Calculated properties

a parallel bilayer of InSe sliding from AbbA BccB to AbbA CaaC stacking, at +2% biaxial strain, sites lettered from the bottom, anions in capitals
functional: DFT (LDA)
remark: not checked against measurements
shear DW energy (FK model): 0.729 eV/nm
γDW (tensile, Frenkel-Kontorova): 1.185 eV/nm
tensile soliton width (Frenkel-Kontorova model): 4.92 nm